Simulation summary

| compound | symmetry | theory | volume [Å^3/atom] |
|---|---|---|---|
| rhombohedral Ta₃Fe₈Sn | R3m | PET-OMat-S (machine-learned potential) | 13 |
| orthorhombic Sc₃InCr₂O₁₂ | Amm2 | r2SCAN meta-GGA | 12 |
| SrSiS3 | Pm-3m | SevenNet-l3i5 (machine-learned potential) | 21 |
| orthorhombic MgMnSTe | Pmc2₁ | r2SCAN meta-GGA | 27 |
| triclinic AgBSe₂ | P-1 | HSE06+D3 | 25 |
| orthorhombic Ag₂SiS₃ | Cmc2₁ | PET-OMat-S (machine-learned potential) | 22 |
| hexagonal Hf₄AuSnN₂ | P-6m2 | r2SCAN meta-GGA | 16 |
| monoclinic CdHg₂Se₃ | Cc | DFT (PBEsol) | 29 |
| TiRu2NiAlSi | I4mm | DFT (PBEsol) | 13 |
| Cs2Tl3Cl5 | C2/m | HSE06 hybrid DFT | 39 |
| tetragonal CoPd₈ | I4/mmm | DFT (PBEsol) | 14 |
| rhombohedral KBiSSe | R3m | r2SCAN meta-GGA | 29 |